Compound; Symmetry; Case; Theory; Result
VGe2; I4/mmm, No. 139; -; HSE06; volume 14 Å³ per atom
Cu2SiO4; I-42d, No. 122; +0.8% biaxial strain in the (001) plane; PBEsol; net magnetic moment μ 0.2 μB per atom
Mo2Al3; C2/m; -; MS-PBEl; calculated energy band gap 0.0 eV
KLaTi2O6; P4/mmm, No. 123; -; PBEsol; lowest ω_opt(Γ) (< 0 if imaginary) 21.98 cm-1